Calculated properties

With PBE, we obtain for a (010) slab of monoclinic ordered Ga0.4Al0.6P0.8As0.2 (Cm, #8) (7.8 Å film) an EA of 4.28 eV. With PBEsol, we obtain for a (100) slab of Y2Si3N4O3 melilite (3.8 Å film) an IP of 5.08 eV.